First-principles data

| Compound | Theory | Remark | Result | expt. |
|---|---|---|---|---|
| Ag(001)/Al2O3(11−20) (corundum type) | r2SCAN+rVV10 | this method failed a lab check: a work of adhesion's change between two substrates | work of separation W_sep 0.90 J/m2; work of adhesion W_ad (at most 2γ_metal) 0.90 J/m2; contact angle (CA) 108 degrees | Ag on Al2O3 (α): work of adhesion = 0.435 J/m² (solid metal, hydrogen atmosphere, high temperature, contact angle) |
| AuIn2/diamond(110) Schottky contact | r²SCAN | - | γ_int 4.30 J/m2 | - |
| In0.625Al0.375As0.875Sb0.125/InAs0.1875P0.75Sb0.0625 on a (001) GaSb substrate | HSE06+SOC | - | conduction band step from the first layer to the second layer -0.108 eV; valence band step from the second layer to the first layer 0.114 eV; calculated band gap E_g of the first layer 0.679 eV; calculated band gap E_g of the second layer 0.686 eV | - |
| Cr(100)/1L-phosphorene junction | r2SCAN+rVV10 with HSE06 band edges | the sheet didn't stay whole; this method failed a lab check: a barrier's change between two contacts, against spectra | electron barrier height 0.958 eV; hole barrier height 0.559 eV | - |
| InAlAs (In content 18.75%)/AlP on a (001) GaAs substrate | HSE06+SOC | - | conduction band step from the first layer to the second layer -0.492 eV; valence band step from the second layer to the first layer 0.530 eV; calculated band gap E_g of the first layer 1.848 eV; calculated band gap E_g of the second layer 1.886 eV | - |
| Ta2B/GaN(10-10) Schottky contact | r²SCAN | - | γ_int 1.88 J/m2 | - |
| InAs(111)A/rhombohedral Al2O3(0001) | r2SCAN+rVV10 | - | work of separation W_sep 1.07 J/m2; shortest film–substrate distance 2.43 Å; interfacial dipole 0.75 eV | - |
| Er on β-Ga2O3(010) | r2SCAN with HSE06 band edges | this method failed its lab check; 4f levels left out | electron barrier height 0.03 eV; hole barrier height 4.16 eV | - |